Computed values

Q: What does DFT (PBE) give for ordered Hf₀.₅Zr₀.₅Se₂ (P2₁/m)?
A: The mean distance from the Se site to its 2 nearest neighbours is 2.729 Å.